DFT results

At the r²SCAN level, tetragonal Rb2CrH4 (space group P4/mmm) shows a ΔHf of -0.16 eV atom⁻¹.
At the r²SCAN level, orthorhombic Ti2VRu2PdSb3 (space group Imm2) (without spin polarization) shows a ΔHf of -0.57 eV atom⁻¹.